An O atom (bonded to 1 In, 1 Ga and 1 Zn; 3.11 Å from the defect) at interstitial H (charge -1; as H on metal; nearest metals In at 1.8 Å, In at 2.3 Å, Zn at 2.4 Å, Zn at 3.0 Å and Zn at 3.1 Å) in amorphous phase of In-Ga-Zn-O with 2:1:1 cation stoichiometry was studied in r2SCAN meta-GGA (remark: not checked against measurements; a learned potential made the glass; usually not the lowest form at this charge; without the cell's charged background, about 0.2 eV higher per unit of positive charge; with the core hole its sign may differ), where its initial-state contribution to the O 1s binding energy shift from the average over O atoms in the defect-free film equals -0.49 eV and its initial-state oxygen 1s core-electron binding energy minus that of the same atom without the defect equals -0.11 eV.
Within r2SCAN meta-GGA, an O atom (bonded to 2 In and 1 Ga; 3.28 Å from the defect) at an O vacancy (charge +2; the missing O was bonded to 2 In and 2 Zn; nearest metals Zn at 2.4 Å, In at 2.4 Å, In at 2.4 Å, Zn at 2.9 Å and Zn at 3.4 Å) in amorphous phase of In-Ga-Zn-O with 1:1:4 cation stoichiometry (remark: not checked against measurements; a learned potential made the glass; without the cell's charged background, about 0.2 eV higher per unit of positive charge; with the core hole its sign may differ) is found to have an initial-state contribution to the O 1s binding energy shift from the average over O atoms in the defect-free film of 0.04 eV and an initial-state oxygen 1s core-electron binding energy minus that of the same atom without the defect of 0.31 eV.
An O atom (bonded to 1 In and 2 Ga; 2.14 Å from the defect) at interstitial H (charge +1; as a hydroxyl; nearest metals Zn at 2.4 Å, In at 2.5 Å, Zn at 2.6 Å, Ga at 3.3 Å and Ga at 3.7 Å) in low-density a-InGaZnO4 (ρ = 4.75 g/cm³) was studied in r2SCAN meta-GGA (remark: not checked against measurements; a learned potential made the glass; without the cell's charged background, about 0.2 eV higher per unit of positive charge; with the core hole its sign may differ), where its initial-state contribution to the O 1s binding energy shift from the average over O atoms in the defect-free film equals -0.13 eV and its initial-state oxygen 1s core-electron binding energy minus that of the same atom without the defect equals 0.22 eV.
Within r2SCAN meta-GGA, an O atom (bonded to 3 In; 1.84 Å from the defect) at interstitial H (charge +1; as a hydroxyl; nearest metals In at 2.7 Å, In at 2.7 Å, In at 2.8 Å, In at 3.1 Å and In at 3.3 Å) in a-In2O3 (remark: not checked against measurements; a learned potential made the glass; includes a lasting rearrangement of the glass; without the cell's charged background, about 0.2 eV higher per unit of positive charge; with the core hole its sign may differ) is found to have an initial-state contribution to the O 1s binding energy shift from the average over O atoms in the defect-free film of -0.36 eV and an initial-state oxygen 1s core-electron binding energy minus that of the same atom without the defect of 0.19 eV.
Within r2SCAN meta-GGA, an O atom (bonded to 2 In and 2 Zn; 3.03 Å from the defect) at an O vacancy (charge 0; the missing O was bonded to 4 In; nearest metals In at 1.8 Å, In at 2.0 Å, In at 2.8 Å, In at 2.8 Å and In at 3.7 Å) in amorphous In-Zn oxide (In:Zn = 5:1) (remark: not checked against measurements; a learned potential made the glass; the structure isn't a minimum in HSE06; it may ionize in a larger cell; includes a lasting rearrangement of the glass; with the core hole its sign may differ) is found to have an initial-state contribution to the O 1s binding energy shift from the average over O atoms in the defect-free film of -0.13 eV and an initial-state oxygen 1s core-electron binding energy minus that of the same atom without the defect of -0.19 eV.
Within r2SCAN meta-GGA, an O atom (neighbours Zn at 1.96 Å (which has 4 O), Zn at 1.99 Å (5 O), Zn at 2.07 Å (4 O), In at 2.18 Å (5 O)) in amorphous phase of In-Ga-Zn-O with 5:1:6 cation stoichiometry (defect-free, quenched sample 4) (remark: not checked against measurements; a learned potential made the glass) is found to have an initial-state contribution to the O 1s binding energy shift from the average over O atoms in the defect-free film of -0.02 eV.
An O atom (bonded to 1 In, 1 Ga and 2 Zn; 3.60 Å from the defect) at an O vacancy (charge 0; the missing O was bonded to 1 In, 2 Ga and 1 Zn; nearest metals In at 1.7 Å, Ga at 2.0 Å, Zn at 2.1 Å, Ga at 2.2 Å and In at 3.7 Å) in amorphous In-Ga-Zn oxide (In:Ga:Zn = 3:1:2) was studied in r2SCAN meta-GGA (remark: not checked against measurements; a learned potential made the glass; it may ionize in a larger cell; with the core hole its sign may differ), where its initial-state contribution to the O 1s binding energy shift from the average over O atoms in the defect-free film equals -0.31 eV and its initial-state oxygen 1s core-electron binding energy minus that of the same atom without the defect equals -0.20 eV.
Within r2SCAN meta-GGA, an O atom (bonded to 4 Ga; 3.41 Å from the defect) at an O vacancy (charge +2; the missing O was bonded to 3 Ga; nearest metals Ga at 1.7 Å, Ga at 2.0 Å, Ga at 2.0 Å, Ga at 3.0 Å and Ga at 3.5 Å) in a-Ga2O3 (remark: not checked against measurements; a learned potential made the glass; includes a lasting rearrangement of the glass; without the cell's charged background, about 0.2 eV higher per unit of positive charge; with the core hole its sign may differ) is found to have an initial-state contribution to the O 1s binding energy shift from the average over O atoms in the defect-free film of 0.18 eV and an initial-state oxygen 1s core-electron binding energy minus that of the same atom without the defect of -0.12 eV.
An O atom (bonded to 2 Ga and 1 Zn; 1.46 Å from the defect) at interstitial H (charge +1; as a hydroxyl; nearest metals Ga at 2.3 Å, Zn at 2.3 Å, Ga at 2.4 Å, Ga at 2.6 Å and Zn at 2.8 Å) in amorphous Ga-Zn oxide (Ga:Zn = 1:1) was studied in r2SCAN meta-GGA (remark: not checked against measurements; a learned potential made the glass; without the cell's charged background, about 0.2 eV higher per unit of positive charge; with the core hole its sign may differ), where its initial-state contribution to the O 1s binding energy shift from the average over O atoms in the defect-free film equals -0.20 eV and its initial-state oxygen 1s core-electron binding energy minus that of the same atom without the defect equals 0.55 eV.
Within r2SCAN meta-GGA, an O atom (neighbours In at 2.13 Å (which has 5 O), Zn at 2.14 Å (5 O), In at 2.19 Å (6 O), In at 2.41 Å (6 O); 3.87 Å from the defect) at interstitial H (charge -1; as H on metal; nearest metals In at 2.0 Å, In at 2.1 Å, In at 2.3 Å, Zn at 2.8 Å and Ga at 3.4 Å) in amorphous phase of In-Ga-Zn-O with 5:1:3 cation stoichiometry (remark: not checked against measurements; a learned potential made the glass; usually not the lowest form at this charge; without the cell's charged background, about 0.2 eV higher per unit of positive charge; with the core hole its sign may differ) is found to have an initial-state contribution to the O 1s binding energy shift from the average over O atoms in the defect-free film of -0.36 eV and an initial-state oxygen 1s core-electron binding energy minus that of the same atom without the defect of -0.26 eV.
Within r2SCAN meta-GGA, an O atom (bonded to 2 Ga and 2 Zn; 3.80 Å from the defect) at interstitial H (charge -1; as a hydroxyl; nearest metals Zn at 2.4 Å, Zn at 2.4 Å, Zn at 2.6 Å, Ga at 2.7 Å and Ga at 2.8 Å) in amorphous phase of In-Ga-Zn-O with 1:3:6 cation stoichiometry (remark: not checked against measurements; a learned potential made the glass; metals trap two of the electrons, and in HSE06 such forms are almost never as stable as charge +1; includes a lasting rearrangement of the glass; without the cell's charged background, about 0.2 eV higher per unit of positive charge; with the core hole its sign may differ) is found to have an initial-state contribution to the O 1s binding energy shift from the average over O atoms in the defect-free film of 0.45 eV and an initial-state oxygen 1s core-electron binding energy minus that of the same atom without the defect of -0.12 eV.
Within r2SCAN meta-GGA, an O atom (bonded to 1 In and 3 Zn; 3.45 Å from the defect) at interstitial H (charge -1; as H on metal; nearest metals Zn at 1.7 Å, Zn at 1.7 Å, Zn at 1.8 Å, Zn at 2.8 Å and In at 3.2 Å) in amorphous indium zinc oxide with an atomic In:Zn ratio of 1:2 (remark: not checked against measurements; a learned potential made the glass; it may ionize in a larger cell; usually not the lowest form at this charge; without the cell's charged background, about 0.2 eV higher per unit of positive charge; with the core hole its sign may differ) is found to have an initial-state contribution to the O 1s binding energy shift from the average over O atoms in the defect-free film of -0.27 eV and an initial-state oxygen 1s core-electron binding energy minus that of the same atom without the defect of -0.09 eV.